YInBi2 [P4/mmm]; r2SCAN; unit cell dimension a 4.240 Å; length of lattice vector c 6.533 Å; D_calc 8.791 g/cm³; mean NN distance 3.191 Å; shortest nearest-neighbor distance 3.116 Å
TaNbMoAl9 [Cm], neutral Nb-on-Al antisite (next to 8 Al, 2 Mo and 2 Ta), 36-atom cell, from the pure elements; r2SCAN; defect formation enthalpy ΔHf 0.8 eV
thortveitite-type Ca2As2O7, Sn_As, 1-in-6 replacement; TASK; total spin moment ms of the cell 1 Bohr magnetons; largest local magnetic moment (spin contribution) 0.742 Bohr magnetons
Mg3Y3IrZn2 [P31m], neutral Vac_Zn, 27-atom supercell; r²SCAN+SOC; N(E) within ~0.4 eV of EF 0.828 states/eV per atom